Computed values

crystal & space group & method & result \\
\hline
BaYMnTe4 & P21/m, #11 & HSE06 & calculated Eg (direct) 0.58 eV \\
BaSr(CO3)2 & C2/c & GW (G₀W₀@r2SCAN) & calculated Eg (direct) 8.19 eV; quasiparticle weight at the valence band maximum 0.80; renormalisation factor Z at the conduction-band minimum 0.87; calculated band gap including spin-orbit coupling 8.04 eV; calculated minimum direct band gap with spin-orbit coupling 8.20 eV \\
Cr2WF8 & P-1, #2 & HSE06 & calculated Eg (direct) 2.28 eV \\
In8Te12S3 & C2/c & HSE06 & calculated Eg (direct) 1.64 eV; calculated band gap including spin-orbit coupling 1.55 eV; calculated minimum direct band gap with spin-orbit coupling 1.57 eV \\